First-principles data

crystal & symmetry & method & effective mass of electrons [m_e] \\
\hline
RbZn2AlS4 & I-42m, tetragonal & TM & 0.21 \\
KLiMgTe2 & I-4m2, tetragonal & DFT (PBEsol) & 0.21 \\
Cu2ZnSiSe2Te2 & Fmm2, orthorhombic & DFT (r2SCAN) & 0.23 \\
Y4AlGa3O12 & P-1, triclinic & DFT (r2SCAN) & 0.50 \\
InSn3C3N & Pm, monoclinic & TASK & 0.11 \\
CdSnS3 & R-3, rhombohedral & DFT-LDA & 0.07 \\
CsRb4I2Cl3 & Immm, orthorhombic & DFT (PBEsol) & 0.38 \\
Zn4S2SeTe & Pm, monoclinic & DFT-LDA & 0.13 \\
HfTi2GeC4 & P3m1, trigonal & EV93 & 0.56 \\
KCaBN2 & I-4m2, tetragonal & hybrid DFT (HSE06) & 0.52 \\
Ga3AlBP5 & R3m, rhombohedral & vdW-DF3-opt1 & 0.22 \\
Mg3Ga2O6 & R3m & AK13 & 0.42 \\
Ca2PdSe & R-3m & DFT (PBEsol) & 0.09 \\
filled β-cristobalite-type CsTaN2 & Fd-3m & N12-SX & 0.40 \\
Sn2GeSiO8 & C2/m, monoclinic & DFT-LDA & 0.26 \\
BaMgOPo & P6_3mc, hexagonal & DFT (PBEsol) & 0.17 \\